- ZnSnO3 glass, reaction Zn-O + H2 → Zn-H + H-O of one molecule with one Zn-O bond, one reaction site chosen for a low transition state: 2 Å bond, attacked Zn 4-fold coordinated by O, leaving O linked to 1 Zn and 2 Sn, making angles of 102° and 117° with the bond: PBE0-D3(BJ) on r2SCAN+rVV10 geometries (remark: not checked against measurements; a learned potential made the glass; other bonds change too; the search is unsure in glasses with a metal) E(pre-reaction complex) − E(empty glass) − E(free molecule) 0.48 eV
- Hf(MeCp)2Me(OMe) adsorbed on bare Ru(0001), coverage 0.63 per nm², intact: rev-vdW-DF2 (remark: partly dissociated, with a bond stretched by over 18%; at best metastable, as a reacted form is lower in r2SCAN+rVV10) closest bonding distance of adsorbate Hf to surface Ru 2.69 Å
- 2H-AlN, (Ti_Al–Li_Al) defect complex, charge -2, spin 1/2, about Cs symmetry, nucleus: N with 3 Al at 1.85 to 1.89 Å and 1 Ti at 2.03 Å, 2.03 Å from the atom with the most spin, mean of 2 alike: DD-PBE0 on HSE06 geometries a_iso(¹⁴N) -2.11 MHz, nitrogen-14 anisotropic hyperfine parameter (A∥ − a)/2 1.03 MHz, ¹⁴N quadrupole coupling constant e²qQ/h -0.59 MHz, net spin within the atom's Voronoi cell 0.022 electrons
- gaseous NiCl2(PH3), name: dichloro(phosphine)nickel: G0W0@ωB97X-D3(BJ)//ωB97X-D3(BJ) (remark: not checked against measurements) E_B of occupied level 7 (numbered from the HOMO, degenerate levels grouped) 11.4 eV, E_B of occupied level 8 (numbered from the HOMO, degenerate levels grouped) 11.4 eV, E_B of occupied level 9 (numbered from the HOMO, degenerate levels grouped) 11.6 eV, E_B of occupied level 10 (numbered from the HOMO, degenerate levels grouped) 11.7 eV, E_B of occupied level 11 (numbered from the HOMO, degenerate levels grouped) 12.0 eV, E_B of occupied level 12 (numbered from the HOMO, degenerate levels grouped) 12.7 eV
- Si2Ti in Cmcm, no. 63, unsupported (010) film with a thickness of 2.25 nm, made, 16 atomic layers thick, terminated on each side by Si 1.99 Å above the next Ti plane before relaxation, current in the [001] direction at 300 K: RPBE on rescaled r2SCAN geometries (remark: not checked against measurements) width-normalized ballistic conductance 13.5 G₀/nm, ballistic conductance per unit area 0.458 ×10¹⁵ S/m², Sharvin conductance per unit area relative to the bulk value 1.25, ratio of electrical conductivity to that of the bulk for a common constant relaxation time 1.16
- zinc-blende AlAs, Ti–vacancy pair moving on the Al sublattice, path: the lowest for long-range travel, charge -2: r2SCAN (remark: not checked against measurements) lowest principal value of the elastic dipole difference, saddle point minus orientation-averaged ground state (positive = expansive) -5.5 eV, ΔP_2 (ΔP_1 ≤ ΔP_2 ≤ ΔP_3), principal values of the saddle-point elastic dipole minus the orientation-averaged ground-state dipole, positive = expansive -2.4 eV, largest eigenvalue of ΔP_ij = P_ij(saddle) − ⟨P_ij(ground state)⟩ averaged over orientations (positive for lattice expansion) 3.2 eV
- the reaction SiCl3* → SiCl2* + Cl* on Ru/Si-terminated CsCl-type RuSi(110) precovered with 14.4 Si per nm², 0.97 nm² cell: harmonic transition-state theory on optB88-vdW//rev-vdW-DF2 (remark: the same calculation in rev-vdW-DF2 missed its lab check on clean surfaces' barriers; the surface itself rearranges) log10(k_rev/s⁻¹) at 300 °C, per site at unit coverages 6.0
- diamond cubic Si, (F_i–Sb_Si) defect complex, total spin moment of 0 μB in the +2 charge state and 1 μB in the +1 charge state: r2SCAN (remark: one charge is never the lowest (negative U); the pair isn't bound at some charges; this method missed its lab check) transition level ε(2+/+) measured from the VBM 0.48 eV, transition level ε(2+/+) measured down from the CBM 0.30 eV
- amorphous Ga-Zn-O with Ga:Zn = 2:1, O atom (bonded to 2 Ga and 1 Zn; 3.92 Å from the defect) at interstitial H (charge +1; as a hydroxyl; nearest metals Zn at 2.4 Å, Zn at 2.5 Å, Ga at 2.6 Å, Zn at 2.7 Å and Ga at 3.0 Å): HSE06 on r2SCAN geometries (remark: such values missed their lab check; a learned potential made the glass; includes a lasting rearrangement of the glass) C_Q(¹⁷O) 5.67 MHz
- amorphous InGaZnO_x (In/Ga/Zn molar ratio 1/2/1), In atom (bonded to 6 O at 2.05 to 2.38 Å), quenched, defect-free, sample ID 8: r2SCAN (remark: such values missed their lab check, which had only other elements; a learned potential made the glass; the sign means little, as η is near 1) nuclear quadrupole interaction constant C_Q(¹¹⁵In) 195 MHz, quadrupolar asymmetry parameter η_Q 0.93
- monoclinic Ga2O3, (O_i–In_Ga) defect complex, charge -1, spin 1/2, on the Ga site with 6 O at a mean 2.00 Å, about C1 symmetry, nucleus: O with 3 Ga at 1.86 to 1.92 Å, 2.15 Å from the atom with the most spin: HSE06 (remark: this charge is never the stable one) isotropic ¹⁷O hyperfine constant A_iso -57.5 MHz, ¹⁷O anisotropic HFCC A_aniso (A∥ = A_iso + 2A_aniso) -29.7 MHz, ¹⁷O C_Q 3.90 MHz, electric field gradient asymmetry parameter 0.23, net spin within the atom's Voronoi cell 0.165 electrons, atomic s spin population ρ_s (PAW sphere) 0.008 electrons
- amorphous InGaZnO_x (In/Ga/Zn molar ratio 3/2/1), O atom (of a hydroxyl; neighbours Ga at 1.97 Å (which has 5 O), In at 2.22 Å (6 O), In at 2.47 Å (6 O); H at 0.975 Å; 0.97 Å from the defect) at interstitial H (charge +1; as a hydroxyl; nearest metals Ga at 2.4 Å, In at 2.6 Å, Ga at 2.7 Å, Ga at 2.7 Å and In at 3.2 Å), broadening of 1 eV, energy axis shifted so the ZnO peak matches experiment: LAK with a full core hole on r2SCAN geometries (remark: not checked against measurements; a learned potential made the glass) O K-edge σ_abs at peak 1 of 2 1.27 Mb, absolute height of the 2nd of 2 peaks in the oxygen K-edge absorption spectrum 0.86 Mb